DFT results

VFe₂C (space group Pna2₁, #33), -0.75% uniaxial strain parallel to [100] by DFT (r2SCAN) (remark: doubtful) => mean density of states in a window of roughly ±0.4 eV centred on E_F 0.614 states/eV per atom, spin polarization P close to the Fermi level -34.47 %, maximum site-projected spin moment 2.332 μ_B, E(ε) − E(0) 0.479 meV/atom, longitudinal stress in uniaxial tension (+) or compression (−) -1.785 GPa
Te₃As₄ (space group R3̄m, #166), +1.5% uniaxial strain parallel to [0001] by r²SCAN+D3(BJ) (remark: doubtful: the k-mesh, or the interpolation on it, may be too coarse) => mean density of states in a window of roughly ±0.4 eV centred on E_F 0.198 states/eV per atom
Ir₂Ni (space group Pnma, #62) by vdW-DF2 => mean density of states in a window of roughly ±0.4 eV centred on E_F 1.368 states/eV per atom
Cr₄AgCdSe₈ (space group F4̄3m, #216) by hybrid DFT (HSE06) => mean density of states in a window of roughly ±0.4 eV centred on E_F 0.233 states/eV per atom, spin polarization P close to the Fermi level 39.83 %, maximum site-projected spin moment 3.166 μ_B
Sn₃Si₃C₄Ge₂ (space group P3m1, #156) by DFT (r2SCAN) => mean density of states in a window of roughly ±0.4 eV centred on E_F 0.122 states/eV per atom
CoIrPt4Al8 (space group C2/m), -2.4% biaxial strain in the (010) plane by hybrid DFT (HSE06) => mean density of states in a window of roughly ±0.4 eV centred on E_F 0.127 states/eV per atom, E(ε) − E(0) 19.30 meV/atom, mean biaxial stress (tension positive) -9.119 GPa
Ti₃Co₂Si₃ (space group Cmcm, #63) by WC => mean density of states in a window of roughly ±0.4 eV centred on E_F 0.796 states/eV per atom
Ta₃HfO₈ (space group Cmmm, #65) by hybrid DFT (HSE06) (remark: doubtful: the cells may differ in a second way, such as a distortion that only some of them made, so their differences needn't come from the stated change) => mean density of states in a window of roughly ±0.4 eV centred on E_F 0.613 states/eV per atom
TaIr (space group Pmma) by optB86b-vdW => mean density of states in a window of roughly ±0.4 eV centred on E_F 0.773 states/eV per atom
Sb3AsP12 (space group R3m) by DFT (r2SCAN) => mean density of states in a window of roughly ±0.4 eV centred on E_F 0.182 states/eV per atom
NbW₃S₃Se₅ (space group P3m1, #156) by GFN1-xTB (tight binding) => mean density of states in a window of roughly ±0.4 eV centred on E_F 0.349 states/eV per atom
NbMoS₄ (space group P3̄m1, #164) by r²SCAN+rVV10 => mean density of states in a window of roughly ±0.4 eV centred on E_F 0.356 states/eV per atom
SnZnGe₂O₆ (space group R3, #146), R3-ordered, unlike-pair fraction 100% by DFT (r2SCAN) => mean density of states in a window of roughly ±0.4 eV centred on E_F 0.117 states/eV per atom
FePd₃ (space group P4/mmm, #123) by hybrid DFT (HSE06) => mean density of states in a window of roughly ±0.4 eV centred on E_F 0.582 states/eV per atom, spin polarization P close to the Fermi level -17.96 %, maximum site-projected spin moment 3.906 μ_B [expt.: FePd3 (phase not stated): ordered moment = 3 μB (for Fe)]
Y₆TaO₁₂ (space group R3̄, #148) by PBEsol+SOC => mean density of states in a window of roughly ±0.4 eV centred on E_F 0.550 states/eV per atom
CuO (space group Cmce) by r²SCAN+rVV10 => mean density of states in a window of roughly ±0.4 eV centred on E_F 0.706 states/eV per atom